DFT results

Q: What does MGGAC give for the (100) surface of AuSbS2 (P-1) (10.7 Å film)?
A: The electron affinity (EA) is 4.19 eV.

Task: estimate the r²SCAN result for a (0 1 0)-oriented surface of Ge6SiC (Cm, monoclinic) (9.4 Å thick).
Answer: electron affinity (EA) 4.62 eV

Task: estimate the r²SCAN result for a (1 0 0)-oriented surface of Cs2AuH5 (I4mm, tetragonal) (15.5 Å thick).
Answer: electron affinity (EA) 1.60 eV

Q: What does TASK give for a 2D form of VPO5 (P4/nmm, tetragonal) (number of layers: 2)?
A: The electron affinity (EA) is 5.83 eV.